Crystal & Case & Functional & Remark & Result \\
\hline
amorphous Al2O3 with 7.2 OH per nm² & reaction C3H9OSi* + H2 → C3H10OSi + H* at a full inhibitor layer of hexamethyldisilazane (bound by SiMe3(NHSiMe3) + H* → SiC3H9* + SiC3H11N; 2.7 per nm²), 1.11 nm² cell, gas at 10 Pa & transition-state theory on optB88-vdW//r²SCAN+rVV10 & r2SCAN+rVV10 missed its lab check on layers' densities and losses; one patch of a glass that a learned potential made; the slab has a lower form & Arrhenius activation energy of the surface reaction starting from the adsorbed state at 250 °C 1.77 eV; log k (base 10, k in s⁻¹) for the surface reaction from the adsorbed state at 250 °C -6.6; lg(k$_{rev}$/s⁻¹), T = 250 °C 7.7; Arrhenius activation energy for desorption of the gaseous product at 250 °C 1.22 eV; log10 of the first-order rate constant for desorption of the gaseous product in s⁻¹ at 250 °C 6.6; log10 γ (γ = reaction probability per collision) at 250 °C -20.8 \\
amorphous Si$_3$N$_4$ with 4.3 NH$_2$ and 4.3 NH per 100 Å² of surface & reaction N-H* + MoCl5 → N-MoCl4* + HCl at a full inhibitor layer of methanesulfonic acid (bound by MeSO3H + NH2* → CH3SO3* + NH3; 3.4 per nm²), less one molecule per cell,, 10 Pa gas pressure, 1.16 nm² cell & transition-state theory on rev-vdW-DF2//r²SCAN+rVV10 & not checked against measurements; its edge-sharing tetrahedra may be unusually reactive; one patch of a glass that a learned potential made; the slab has a lower form; with estimated vibrations & Arrhenius activation energy of the surface reaction starting from the adsorbed state at 400 °C 0.74 eV; log k (base 10, k in s⁻¹) for the surface reaction from the adsorbed state at 400 °C 7.6; lg(k$_{rev}$/s⁻¹), T = 400 °C 10.3; Arrhenius activation energy for desorption of the gaseous product at 400 °C 0.90 eV; log10 of the first-order rate constant for desorption of the gaseous product in s⁻¹ at 400 °C 9.3; log10 γ (γ = reaction probability per collision) at 400 °C -5.6 \\
bare Ru(0001) surface & reaction Ru(tmm)(CO)3 → Ru(tmm)(CO)2* + CO* (Ru(tmm)(CO)3 = tricarbonyl(trimethylenemethane)ruthenium) at a full inhibitor layer of 1,2,4-triazole (bound by triazole → C2H3N3*; 3.8 per nm²), 10 Pa gas pressure, 1.57 nm² cell & transition-state theory on r²SCAN+rVV10 & not checked against measurements; an unconfirmed saddle; the inhibitors move aside, over an unknown barrier; with estimated vibrations & Arrhenius activation energy of the surface reaction starting from the adsorbed state at 250 °C 0.71 eV; log10(ν / s⁻¹) of the reaction out of the adsorbed state at 250 °C 12.5; log k (base 10, k in s⁻¹) for the surface reaction from the adsorbed state at 250 °C 5.6; lg(k$_{rev}$/s⁻¹), T = 250 °C 0.5; log10(r$_{fwd}$ / s⁻¹) per site at 250 °C, reverse reaction neglected -1.8 \\
a-SiO$_2$ slab with 4.1 surface OH per nm² & reaction O-H* + SiH3Cl → O-SiH3* + HCl, 10 Pa gas pressure, 1.45 nm² cell & transition-state theory on ωB97M-V//r²SCAN+rVV10 & r2SCAN+rVV10 missed its lab check on sticking probabilities; one patch of a glass that a learned potential made; the adsorbed and transition states count from slightly different forms of the surface; the reference surface relaxed to a lower form; the slab has a lower form & Arrhenius activation energy of the surface reaction starting from the adsorbed state at 250 °C 1.05 eV; log k (base 10, k in s⁻¹) for the surface reaction from the adsorbed state at 250 °C 1.2 \\
a-TiO$_2$ slab with 4.1 surface OH per nm² & reaction OH* + BuSH → SBu* + H2O (BuSH = butanethiol), 10 Pa gas pressure, 1.46 nm² cell & transition-state theory on ωB97M-V//r²SCAN+rVV10 & r2SCAN+rVV10 missed its lab check on sticking probabilities; one patch of a glass that a learned potential made & Arrhenius activation energy of the surface reaction starting from the adsorbed state at 250 °C 0.45 eV; log k (base 10, k in s⁻¹) for the surface reaction from the adsorbed state at 250 °C 7.5; log10 γ (γ = reaction probability per collision) at 250 °C -2.9 \\
bare W(110) & reaction Si2Cl6 → Si(SiCl3)Cl2* + Cl* at a full inhibitor layer of aniline (bound by aniline → C6H6N* + ½ H2; 2.0 per nm²), 1.48 nm² cell, gas at 10 Pa & transition-state theory on rev-vdW-DF2//r²SCAN+rVV10 & not checked against measurements; from a constrained structure, not a true saddle; other bonds change too; with estimated vibrations & Arrhenius activation energy of the surface reaction starting from the adsorbed state at 400 °C 0.13 eV; log k (base 10, k in s⁻¹) for the surface reaction from the adsorbed state at 400 °C 12.2; lg(k$_{rev}$/s⁻¹), T = 400 °C 12.7; log10(r$_{fwd}$ / s⁻¹) per site at 400 °C, reverse reaction neglected 4.1 \\
amorphous HfO2 with 6.7 OH per nm² & reaction O-H* + Hf(MeCp)2Me(OMe) → O-Hf(MeCp)2Me* + MeOH (Hf(MeCp)2Me(OMe) = methoxo(methyl)bis(methylcyclopentadienyl)hafnium) at a full inhibitor layer of trimethoxy(propyl)silane (bound by Si(nPr)(OMe)3 + H* → SiC5H13O2* + CH4O; 2.5 per nm²), less one molecule per cell,, 1.19 nm² cell, gas at 10 Pa & transition-state theory on rev-vdW-DF2//r²SCAN+rVV10 & not checked against measurements; from a constrained structure, not a true saddle; one patch of a glass that a learned potential made; the products lie above the transition state; with estimated vibrations & Arrhenius activation energy of the surface reaction starting from the adsorbed state at 250 °C 1.77 eV; log k (base 10, k in s⁻¹) for the surface reaction from the adsorbed state at 250 °C -6.2; log10 γ (γ = reaction probability per collision) at 250 °C -16.7 \\
amorphous WO$_3$, OH coverage 4.1 nm⁻² (native WOx model) & reaction O-H* + MoO2Cl2 → O-MoO2Cl* + HCl at a full inhibitor layer of ethanol (bound by EtOH + OH* → C2H5O* + H2O; 3.4 per nm²), 10 Pa gas pressure, 1.46 nm² cell & transition-state theory on ωB97M-V//r²SCAN+rVV10 & not checked against measurements; one patch of a glass that a learned potential made; with estimated vibrations & Arrhenius activation energy of the surface reaction starting from the adsorbed state at 400 °C 1.15 eV; log k (base 10, k in s⁻¹) for the surface reaction from the adsorbed state at 400 °C 4.6; lg(k$_{rev}$/s⁻¹), T = 400 °C 10.1; log10 γ (γ = reaction probability per collision) at 400 °C -6.8 \\
wz-CoO(0001) with 5.7 bridging OH nm⁻², as a model of the native oxide on cobalt & reaction HfCl4 → HfCl3* + Cl*, 10 Pa gas pressure, 1.40 nm² cell & transition-state theory on r²SCAN+rVV10 & this method missed its lab check on sticking probabilities; includes a rearrangement of the surface & Arrhenius activation energy of the surface reaction starting from the adsorbed state at 250 °C 0.27 eV; log10(ν / s⁻¹) of the reaction out of the adsorbed state at 250 °C 12.3; log k (base 10, k in s⁻¹) for the surface reaction from the adsorbed state at 250 °C 9.7 \\
bare (100) face of TiN & reaction [C4H9S]* + RuO4 → [C4H9S]ORuO3* at a full inhibitor layer of butanethiol (bound by BuSH → C4H9S* + ½ H2; 5.6 per nm²), 10 Pa gas pressure, 1.78 nm² cell & transition-state theory on rev-vdW-DF2//r²SCAN+rVV10 & not checked against measurements; from a constrained structure, not a true saddle; the reference layer relaxed to a lower form; the top may be a constrained point on the way into the layer; with estimated vibrations & Arrhenius activation energy of the surface reaction starting from the adsorbed state at 250 °C 1.33 eV; log k (base 10, k in s⁻¹) for the surface reaction from the adsorbed state at 250 °C -0.7; log10 γ (γ = reaction probability per collision) at 250 °C -12.7 \\
bare Cu(111) surface & reaction OctSH → C8H17S* + H* (by S-H scission; OctSH = 1-octanethiol), 10 Pa gas pressure, 1.48 nm² cell & transition-state theory on optB88-vdW//r²SCAN+rVV10 & r2SCAN+rVV10 missed its lab check on sticking probabilities & Arrhenius activation energy of the surface reaction starting from the adsorbed state at 250 °C 0.52 eV; log k (base 10, k in s⁻¹) for the surface reaction from the adsorbed state at 250 °C 8.4; lg(k$_{rev}$/s⁻¹), T = 250 °C 4.4; log10 γ (γ = reaction probability per collision) at 250 °C 0.0 \\
bare Mo(110) surface & reaction Ru(tmm)(CO)3 → C7H5O3Ru* + H* (by C-H scission; Ru(tmm)(CO)3 = tricarbonyl(trimethylenemethane)ruthenium) at a full inhibitor layer of acetylacetone (enol) (bound by Hacac → C5H7O2* + ½ H2; 3.3 per nm²), less one molecule per cell,, 10 Pa gas pressure, 1.54 nm² cell & transition-state theory on optB88-vdW//r²SCAN+rVV10 & not checked against measurements; with estimated vibrations & Arrhenius activation energy of the surface reaction starting from the adsorbed state at 250 °C 0.98 eV; log k (base 10, k in s⁻¹) for the surface reaction from the adsorbed state at 250 °C 3.6; lg(k$_{rev}$/s⁻¹), T = 250 °C 2.2; log10 γ (γ = reaction probability per collision) at 250 °C -7.8 \\
Cu$_2$O(100) surface bearing 5.6 bridging OH groups per nm², representing the native oxide of copper & reaction O-H* + SiMe2(NMe2)2 → O-SiMe2(NMe2)* + HNMe2 (SiMe2(NMe2)2 = bis(dimethylamino)dimethylsilane), 10 Pa gas pressure, 1.43 nm² cell & transition-state theory on optB88-vdW//r²SCAN+rVV10 & r2SCAN+rVV10 missed its lab check on sticking probabilities & Arrhenius activation energy of the surface reaction starting from the adsorbed state at 250 °C 0.89 eV; log k (base 10, k in s⁻¹) for the surface reaction from the adsorbed state at 250 °C 3.6; lg(k$_{rev}$/s⁻¹), T = 250 °C -3.5; log10 γ (γ = reaction probability per collision) at 250 °C -6.0 \\
clean C54-TiSi$_2$(001) & reaction [C4H9S]* + HfCl4 → Cl* + [C4H9S]HfCl3 at a full inhibitor layer of butanethiol (bound by BuSH → C4H9S* + H*; 5.1 per nm²), 10 Pa gas pressure, 1.57 nm² cell & transition-state theory on r²SCAN+rVV10 & not checked against measurements; a higher saddle may lie on the way; from a constrained structure, not a true saddle; other bonds change too; the slab has a lower form; with estimated vibrations & Arrhenius activation energy of the surface reaction starting from the adsorbed state at 250 °C 2.52 eV; log10(ν / s⁻¹) of the reaction out of the adsorbed state at 250 °C 11.9; log k (base 10, k in s⁻¹) for the surface reaction from the adsorbed state at 250 °C -12.4; lg(k$_{rev}$/s⁻¹), T = 250 °C -2.7; log10 γ (γ = reaction probability per collision) at 250 °C -26.1 \\
silicon (100)-(2×1) surface in which every dimer carries one NH$_2$ group and one hydrogen atom (NH$_2$ always on the same side of the row) & reaction aniline → NHPh* + H* (by N-H scission, opening one of the surface's Si-Si bonds), 10 Pa gas pressure, 1.18 nm² cell & transition-state theory on optB88-vdW//r²SCAN+rVV10 & r2SCAN+rVV10 missed its lab check on sticking probabilities; the saddle covers only part of the step & Arrhenius activation energy of the surface reaction starting from the adsorbed state at 250 °C 1.18 eV; log k (base 10, k in s⁻¹) for the surface reaction from the adsorbed state at 250 °C -0.2; lg(k$_{rev}$/s⁻¹), T = 250 °C -0.3; log10(r$_{fwd}$ / s⁻¹) per site at 250 °C, reverse reaction neglected -6.4 \\